First-principles data

* NaLiTa2O6 (Cmmm): LDA average bond length from Li to its 8 closest atoms 2.540 angstrom